Simulation summary

| Compound | Symmetry | Functional | Remark | K0 [GPa] |
|---|---|---|---|---|
| V2Ru3Zn | P4/mmm, no. 123 | PBEsol | - | 246 |
| In5NSb4 | I-4, no. 82 | PBEsol | - | 53 |
| LaCuGa2 | R-3m, no. 166 | PET-OMAD-S (machine-learned potential) | - | 73 |
| Zn4CdS2Te3 | Cm, no. 8 | PBEsol | - | 56 |
| TiHf2S4Se2 | P-3m1 | r2SCAN+rVV10 | - | 38 |
| ScHfW4 | F-43m | PET-OMAD-S (machine-learned potential) | - | 201 |
| Mn2Fe2PdNi | P2/m, no. 10 | MACE-MPA-0 (machine-learned potential) | - | 100 |
| VW3CN3 | Amm2 | PBEsol | - | 390 |
| RaCd2As2 | P-3m1 | PET-MAD-S 1.6 (machine-learned potential) | - | 45 |
| Bi4Se4I3Cl | Cm, no. 8 | rVV10 | - | 24 |
| ZrMnAu4 | C2/m | HSE06 | - | 134 |
| LaNi4Zn | Cmmm, no. 65 | HSE06 | - | 126 |
| YTi2Rh3 | P4/mmm, no. 123 | PET-OMat-S (machine-learned potential) | - | 139 |
| Ag2Ni5 | I4/mmm, no. 139 | MACE-MPA-0 (machine-learned potential) | - | 150 |
| NaAgTe | F-43m, no. 216 | SevenNet-0 (machine-learned potential) | - | 31 |
| Cr5W | C2/m, no. 12 | PBEsol | - | 285 |
| FePtP | P4/nmm | PBEsol | - | 224 |
| Ga7NP3As3 | R3m, no. 160 | PET-OMat-S (machine-learned potential) | - | 71 |
| LaNi2Si2 | I4/mmm, no. 139 | PBEsol | - | 132 |
| TaVGe2Si2 | Amm2 | PBEsol | - | 169 |
| MgCdV2O7 | C2 | PBEsol | - | 95 |
| CsRbK2I4 | P2/m, no. 10 | PBEsol | - | 11 |
| LiHfPtGa | F-43m, no. 216 | PBEsol | - | 150 |
| Na5CuO2Te | P4/mmm, no. 123 | PBEsol | - | 34 |
| TeAsCl | P3m1, no. 156 | BEEF-vdW | - | 17 |
| BaAuZnGe2 | I4mm, no. 107 | PBEsol | - | 70 |
| CaHfN2 | I-42d, no. 122 | MACE-MPA-0+D3(BJ) (machine-learned potential) | doubtful: it relaxed to a cell whose proportions differ from the given one's by over 8% | 119 |
| Al5NP3As | R3m, no. 160 | PBEsol | - | 91 |
| VTiWSi6 | P2, no. 3 | PBEsol | - | 191 |
| Cs4Zn2SnSi | Amm2, no. 38 | HISS | - | 13 |
| Ag2CdGeS2Se2 | Fmm2, no. 42 | SevenNet-l3i5 (machine-learned potential) | - | 48 |
| NaCaBi | F-43m, no. 216 | PET-OMat-S+D3(BJ) (machine-learned potential) | - | 25 |